Simulation summary

With PBEsol, we obtain for HfCr2CN2 in #164 (at 2 gigapascals) (remark: doubtful) a mean density of states in a window of roughly ±0.4 eV centred on E_F of 0.608 states/eV per atom.
With optB88-vdW, we obtain for ordered ZrSnS0.5Se3.5 in #8 (remark: doubtful) a mean density of states in a window of roughly ±0.4 eV centred on E_F of 0.253 states/eV per atom.
Calculations on ordered Hf0.5Zr0.5TiN in #4 (-3.6% biaxial strain parallel to (010), zero out-of-plane strain) with LDA yield a mean density of states in a window of roughly ±0.4 eV centred on E_F of 0.510 states/eV per atom.
With PBEsol, we obtain for Fe in #139 (-1% (100) biaxial strain) a mean density of states in a window of roughly ±0.4 eV centred on E_F of 1.291 states/eV per atom and a maximum spin magnetic moment on a single atom of 1.397 Bohr magnetons. Measurements on unstrained Fe (γ (fcc)) find an ordered moment of 0.7 μB (for Fe, precipitates in fcc copper, 1.5-4.6 K, neutron diffraction).
Calculations on LiGaVS4 in #74 (+3% (100) biaxial strain) with PBE yield a mean density of states in a window of roughly ±0.4 eV centred on E_F of 0.427 states/eV per atom, a spin polarisation in the vicinity of the Fermi level of 68.31 % and a maximum spin magnetic moment on a single atom of 1.133 Bohr magnetons.
Calculations on InB2As3 in Cmc21 (at 16 GPa) with LAK yield a mean density of states in a window of roughly ±0.4 eV centred on E_F of 0.186 states/eV per atom.
Calculations on ordered SnW0.5Mo0.5S4 in #25 (-1.5% (100) biaxial strain) with rev-vdW-DF2 yield a mean density of states in a window of roughly ±0.4 eV centred on E_F of 0.365 states/eV per atom.
With r²SCAN, we obtain for Ti5Ga4 in #193 (+3% [0001] uniaxial strain, lateral dimensions fixed) a mean density of states in a window of roughly ±0.4 eV centred on E_F of 1.017 states/eV per atom, a strain energy of 8.279 meV/atom and a uniaxial stress (tension positive) of 5.825 GPa.
With LDA, we obtain for Cd4CuGaO6 in P2/m (remark: doubtful) a mean density of states in a window of roughly ±0.4 eV centred on E_F of 0.172 states/eV per atom.
With PBEsol, we obtain for Hf3CN2 in P21/m (+2% biaxial strain in the (001) plane) a mean density of states in a window of roughly ±0.4 eV centred on E_F of 0.256 states/eV per atom, a strain energy of 15.28 meV/atom and a mean biaxial stress (tension positive) of 10.47 GPa.
With PBE, we obtain for ordered Sn0.75Si1.25C in #156 a mean density of states in a window of roughly ±0.4 eV centred on E_F of 0.203 states/eV per atom.
Calculations on Ga4Al2N3As3 in #156 (-2% (0001) biaxial strain) with PBEsol yield a mean density of states in a window of roughly ±0.4 eV centred on E_F of 0.122 states/eV per atom, a strain energy of 7.389 meV/atom and a mean biaxial stress (tension positive) of -3.506 GPa.
With LDA, we obtain for Mg17La2 in P63/mmc (-3% biaxial strain in the (11-20) plane) a mean density of states in a window of roughly ±0.4 eV centred on E_F of 0.393 states/eV per atom.
With vdW-DF-cx, we obtain for FeZnSSe in #8 (+0.8% (001) biaxial strain) (remark: doubtful) a mean density of states in a window of roughly ±0.4 eV centred on E_F of 0.719 states/eV per atom.
Calculations on Sc4Ga3PN8 in #6 with PBE yield a mean density of states in a window of roughly ±0.4 eV centred on E_F of 0.169 states/eV per atom.
With r²SCAN, we obtain for ThB12 in Fm-3m (+2.4% biaxial strain in the (111) plane, other dimensions held) a mean density of states in a window of roughly ±0.4 eV centred on E_F of 0.129 states/eV per atom, a strain energy of 18.25 meV/atom and a mean biaxial stress (tension positive) of 13.68 GPa.